Computed values

* Li₂CuTaTe₄ (P-42m): r2SCAN shear modulus 7 GPa, elastic modulus 17 GPa
* ordered K₀.₅Li₀.₅C(011) (Pnma): r2SCAN+rVV10 surface energy σ 0.46 J/m2
* CdGa₁₈P₁₈S (P1): r2SCANh static relative permittivity 11.2
* PbCoGeO₄ (P2₁): r2SCAN+U (remark: the magnetic order is undecided) total magnetic moment per atom 0.00 μB per atom
* Ti₆Si₂B (P-62m), spin-orbit: if heavy: anisotropic Eliashberg theory in r2SCAN Tc (anisotropic Eliashberg, r2SCAN, any SOC correction included) 0.0 K
* HfPt₂Be₈ (R3m): PBEsol volume per atom 10.9 Å³/atom
* BiAsO₃(010) (Cc): r2SCAN surface energy σ 0.53 J/m2
* Na5Ge2Se5 (P-1), (001) surface: r2SCAN+rVV10 IP 4.48 eV